Simulation summary

| Formula | Method | Result |
|---|---|---|
| C-decorated Cu Σ5(210) grain boundary (2-fold cell, one C atom in interstitial void 1 and one in void 2) | PET-MAD (a learned potential, grain ang: 18, relaxed ang: 13) | average segregation energy per defect -1.18 eV; grain boundary excess volume 0.829 Å |
| Se-for-Si substitution in layer 3 of a-Ti0.33(Si,Ge)0.67/Si0.5Ge0.5 interface sample 3 (site 1, NN: 1 Ge + 3 Si) | a tunnelling model on r2SCAN (VASP, relaxed) | log₁₀[ρc/(Ω cm²)] -9.50 |
| As-for-Si substitution in layer 1 of a-Ti0.50(Si,Ge)0.50/Si0.5Ge0.5 interface sample 11 (site 1, NN: 2 Ge + 2 Si) | PET-MAD (a learned potential, unrelaxed) | segregation energy ΔE_seg vs. bulk -0.232 eV |
| a-Ti0.50(Si,Ge)0.50/Si0.5Ge0.5 contact sample #17 with Si-site Ga (plane 1, site #1, neighbors 1 × Ti, 1 × Ge, 3 × Si) | PET-MAD (a learned potential, unrelaxed) | segregation energy ΔE_seg vs. bulk -0.297 eV |
| Ge migration along O–Si⁴⁺–O at the Si(110)/SiO2 interface (model A, site 4, Si–O–Si angles 128° and 177°) | PET-MAD (a learned potential) | formation energy with respect to the atom in crystalline silicon 4.06 eV; energy after the jump minus energy before 0.0615 eV |
| B-for-Ge substitution at plane 3, site 3 (2 Ge + 2 Si coordination) in a-Ti0.50(Si,Ge)0.50-on-Si0.5Ge0.5 contact sample 1 | r2SCAN (VASP, relaxed) | segregation energy ΔE_seg vs. bulk -0.357 eV; electron SBH shift 0.608 eV; volume change on adding the dopant -11.8 Å³ |
| Si(111)/SiO2 interface (model A, ε = +5.0%) with Si hopping via O-Si⁴⁺-O around site 29 (θ(Si-O-Si) = 148°, 131°) | PET-MAD (a learned potential) | formation energy with respect to the atom in crystalline silicon 1.96 eV; hopping barrier 2.82 eV |
| S-on-Si defect in atomic layer 4 (site 1, next to 4 Si atoms) of the Si/amorphous Ti0.50Si0.50 junction, wide sample 9 | HSE06+SOC | segregation energy ΔE_seg vs. bulk -0.46 eV; electron SBH shift -0.557 eV |
| a Σ7 twist (0001) grain boundary in Ru | r2SCAN (our DFT code, on a learned potential's structure) | resistance-area product 0.5382 fΩ m² |
| H3C-SiH3 bond activation by insertion of Ga(PH2) | MP2 (Psi4) | ΔE‡_ins 141.91 kJ/mol; net energy change from reactants to products -55.83 kJ/mol; triplet energy of the inserting species relative to its singlet 198.27 kJ/mol |
| Σ13(510) GB in W containing an interstitial B impurity in cavity 1 | r2SCAN (VASP, on a learned potential's structure, mesh ang: 32) | average segregation energy per defect -4.39 eV |
| Sn for Si in the film (site 15, with 7 Ti and 1 Si as neighbours) at a contact of amorphous Ti0.62Si0.38 on Si, sample 1 | r2SCAN (VASP, relaxed, spin orbit: False) | segregation energy ΔE_seg vs. bulk 0.872 eV; electron SBH shift 0.000827 eV; volume change on adding the dopant 8.57 Å³ |